Simulation summary

At the r²SCAN+rVV10//rev-vdW-DF2 level, scission of surface-bound CHC into surface-bound CH and a carbon adatom on Ir(100) (remark: the same calculation in rev-vdW-DF2 missed its lab check) shows a reaction barrier measured from the adsorbed reactant of 1.35 eV.